With ωB97X-D3(BJ), we obtain for gaseous AsMe⁻ (doublet, anion of: methylarsenic) a ZPE of 0.938 eV, a lowest harmonic wavenumber ν̃_min of 523 cm⁻¹ and a highest harmonic vibrational frequency of 3083 cm⁻¹. With ωB97X-D3(BJ), we obtain for gaseous MoCl3(NCMe)⁻ (quintet, anion of: (acetonitrile)trichloromolybdenum) a ZPE of 1.368 eV. Calculations on gaseous 4-NCC6H4NH2⁻ (doublet, anion of: 4-aminobenzonitrile) with ωB97X-D3(BJ) (remark: more diffuse functions might bind the anion more; the ion is at best metastable) yield a ZPE of 3.052 eV. Calculations on gaseous Si(OtBu)3⁺ (singlet, cation of: tris(tert-butoxo)silicon) with ωB97X-D3(BJ) yield a ZPE of 10.434 eV. Calculations on gaseous TiCp2Me2 (name: bis(cyclopentadienyl)dimethyltitanium) with ωB97X-D3(BJ) yield a ZPE of 6.659 eV. Calculations on gaseous NFCl⁻ (triplet, in loosely held pieces, anion of: chlorofluoronitrogen) with ωB97X-D3(BJ) (remark: a ground state's spin is unsure) yield a ZPE of 0.081 eV. Calculations on gaseous MoCl4(PMe3) (name: tetrachloro(trimethylphosphine)molybdenum) with ωB97X-D3(BJ) yield a ZPE of 3.305 eV. Calculations on gaseous Mo(MeCp)(CO)2⁺ (triplet, cation of: dicarbonyl(methylcyclopentadienyl)molybdenum) with ωB97X-D3(BJ) (remark: a ground state's spin is unsure) yield a ZPE of 3.526 eV.